First-principles data

- CdBeSe2 [Pna21], anion: Se: r²SCAN+rVV10 hydrolysis reaction energy ΔE for H2Se generation -1.43 eV per H₂O
- ordered ZnSe0.875S0.125 [F-43m, No. 216], anion: Se: HSE hydrolysis reaction energy ΔE for H2Se generation 0.57 eV per H₂O
- ordered Mg0.25Cd0.25Zn0.5Se [I-42m, No. 121], anion: Se: HSE hydrolysis reaction energy ΔE for H2Se generation -0.21 eV per H₂O